Computed values

| formula | symmetry | case | method | result |
|---|---|---|---|---|
| Ca3In2O6 | I4/mmm | on the lattice of Sr3In2O6 | r2SCAN+rVV10 | median energy of optical transitions 7.260 eV |
| AgH4WNTe4 | I-4 | - | mBJ | median energy of optical transitions 2.479 eV |
| 4H-tin(IV) sulfide | - | ε_[11-20] = -2%, uniaxial | HSE06+BSE | median energy of optical transitions 5.555 eV |
| Ga6As3P2Sb | Cm | +3% uniaxial strain along [001] | r²SCAN | median energy of optical transitions 3.368 eV; strain energy per atom 7.663 meV/atom; uniaxial stress (+ tensile, − compressive) 3.644 GPa |